formula	method	remark	result
polar orthorhombic ZrO2(100)/orthorhombic Ba2ZnBi2(010) stack	r2SCAN+rVV10 with HSE06 band edges	-	valence band offset of ZrO2 with respect to Ba2ZnBi2 -5.08 eV; conduction band offset of ZrO2 with respect to Ba2ZnBi2 0.39 eV
F-43m AlSb(110) on I-42d ZnSnSb2(110)	r2SCAN+rVV10 with HSE06 band edges	not checked against measurements	valence band offset of AlSb with respect to ZnSnSb2 -0.58 eV; conduction band offset of AlSb with respect to ZnSnSb2 0.61 eV